We ran revPBE+D3(BJ) on an isolated sheet of ordered SnS1.5Se0.5 (Pmc2_1) (2 layers) (remark: doubtful) and found that its electron affinity (EA) is 5.62 eV.